Calculations on monoclinic O₉PbTi₄ (C2, no. 5) (on the lattice of PbGe4O9) with GGA-PBEsol yield a minimum optical phonon frequency ω_min at the Γ point (imaginary modes negative) of -25.29 cm-1. Calculations on orthorhombic SeSiZr₃ (Cmcm, no. 63) (+2.4% biaxial strain in the (001) plane) with GGA-PBEsol yield a minimum optical phonon frequency ω_min at the Γ point (imaginary modes negative) of 72.86 cm-1. With SevenNet-l3i5 (machine-learned potential), we obtain for ZrTiNb2N4 (Pmmm) a minimum optical phonon frequency ω_min at the Γ point (imaginary modes negative) of 72.77 cm-1. Calculations on monoclinic AlGaSSe₂ (Cc, no. 9) (-4.5% biaxial strain in the (001) plane) with HSE06 yield a minimum optical phonon frequency ω_min at the Γ point (imaginary modes negative) of 65.89 cm-1.